Gd on Ga's site in Ga3AlP4 [P-43m] (an ordered alloy) was studied in HSE06 hybrid DFT, where its single stable charge state of the dopant equals 0.00 e.